With PBEsol ΔSCF on r2SCAN+rVV10 geometries, we obtain for a W atom (bonded to 6 F, and to N of the surface) of intact adsorbed WF6 on amorphous Si3N4 with 4.3 F and 4.3 NH per nm² (coverage 0.86 per nm²) (remark: not checked against measurements; one small patch, and a learned potential made the glass; the surface is metastable, as it has a lower form; at best metastable, as a reacted form is lower; less sure, as electrons probably drifted into a level that the hole pulls down; less sure for a transition metal in a compound) an E_B(W 4f7/2) − E_B(W 4f7/2 of W bonded to 6 F in gas-phase WF6) of -3.07 eV.
With rev-vdW-DF2, we obtain for the band of the symmetric C-H stretch of CH3 bonded to Ga (2 modes per cell) at the reacting site before the step O-GaMe2* + H2O → O-GaMe(OH)* + CH4 (earlier: GaMe3 binds at O-H and loses Me as CH4) on a-InGaZnO4 terminated by OH at an areal density of 6.9 nm⁻² (1.2 nm² cell) (remark: one small patch, and a learned potential made the glass) an average interatomic distance in the bonds that stretch of 1.101 Å.
With DD-r2SCAN + one-dimensional multiphonon theory with HSE06 coupling, we obtain for the vacancy–Ca complex (V_Ga–Ca_Ga) in beta-gallia (on the Ga site with 4 O neighbours at a mean 1.84 Å and the Ga site with 6 O neighbours at a mean 2.00 Å, net spin 1 μB at charge +1 and 2 μB at charge 0) (remark: the same atoms are lower as another defect; the spin is unsure; may be a broken-symmetry spin state; the host also self-traps holes; from an extrapolated curve; such values missed their lab check badly, and real capture can be far faster) a hole-capture cross section of the 0 charge state at room temperature, direct multiphonon process of 2.9e-16 cm².
Calculations on an O atom (bonded to 3 In; 3.76 Å from the defect) at interstitial H (charge -1; as H on metal; nearest metals In at 1.9 Å, In at 2.1 Å, In at 2.9 Å, In at 3.3 Å and In at 3.4 Å) in In2O3 in the amorphous phase with r²SCAN (remark: such values missed their lab check; a learned potential made the glass; usually not the lowest form at this charge) yield a ¹⁷O quadrupolar coupling constant C_Q of 4.90 MHz and a η (EFG) of 0.58.
Calculations on GaMe3 adsorbed on α-cristobalite SiO2(101) with 4.9 Si-H per nm² (coverage 0.61 per nm², intact) with RPBE-D3//r2SCAN+rVV10 (remark: not checked against measurements) yield an adsorption energy (negative if bound) of -0.41 eV.
Calculations on the reaction Rh(acac)3* → Rh(acac)2* + acac* on Rh(100) (acac: acetylacetonate) with optB88-vdW//rev-vdW-DF2 (remark: the same calculation in rev-vdW-DF2 missed its lab check; DFT didn't follow the whole path) yield an energy barrier for the surface reaction from the adsorbed initial state of 0.66 eV and an apparent activation energy relative to the gas-phase reactant of -2.26 eV.
With rev-vdW-DF2, we obtain for a bilayer of MoSiGeN4 (N-Si-N-Mo-N-Ge-N from the bottom) on MoSi2N4 in AbBcBbA BcCaCcB stacking (sites lettered from the bottom, anions in capitals, strained to a common lattice) (remark: not checked against measurements) a vertical separation between the closest atomic planes of neighboring layers of 2.991 Å, an electrostatic potential step Δφ across the slab (vacuum above minus below) of -422.7 mV, a rigid-layer shear mode frequency of 17.2 1/cm and an interlayer breathing mode of rigid layers of 31.2 1/cm.
With ωB97M-V//r2SCAN+rVV10, we obtain for AsH3/hydroxylated wz-ZnO(0001) with a bridging OH coverage of 5.6 nm⁻² (coverage 0.92 per nm², intact) (remark: not checked against measurements; the slab has an unscreened polarization field) an adsorption energy (negative if bound) of -0.42 eV.